## C2FeLu in Amm2
DFT (PBEsol) results
maximum on-site magnetic moment: 0.80 μ_B
μ_0M_s: 0.24 T
modulus of the electron spin polarization P(EF): 25 %
min(E_non-FM) − EFM: 16 meV per magnetic atom

## AlBeFeNb in F-43m, (110) surface, spin-restricted
DFT (r2SCAN) results
electron work function: 4.54 eV

## Br12SiZr6 in R-3
r²SCAN+rVV10 results
formation energy per atom: -1.44 eV per atom

## BiO3Zn in R3
hybrid DFT (HSE06) results
calculated Eg: 2.17 eV